CoO₆OsSb in #102 by DFT-r2SCAN -> Fermi-level density of states 0.526 per eV per atom
Mn5P2Te2 in P-3m1 by DFT-r2SCAN -> Fermi-level density of states 0.03 per eV per atom
AlMn₄Y₃Zn in #12 by r2SCAN+rVV10 -> Fermi-level density of states 0.64 per eV per atom
Cr2S2Cl in Pnma by r2SCAN+rVV10 -> Fermi-level density of states 0.465 per eV per atom
Be₂Os₂U in #139 by DFT-r2SCAN -> Fermi-level density of states 0.798 per eV per atom
LiMgMn₂S₄ in #82 by DFT-r2SCAN -> Fermi-level density of states 0.49 per eV per atom
O₄ReRu in #12 by DFT-r2SCAN -> Fermi-level density of states 0.311 per eV per atom
NiCoO3 in R-3 by r2SCAN+rVV10 -> Fermi-level density of states 0.361 per eV per atom
Ni₉O₁₀ in #2 by r2SCAN+U -> Fermi-level density of states 0.11 per eV per atom
As₅Ni₃Si in #31 by DFT-r2SCAN -> Fermi-level density of states 0.302 per eV per atom
B₂Mn₃Y in #191 by DFT-r2SCAN -> Fermi-level density of states 0.58 per eV per atom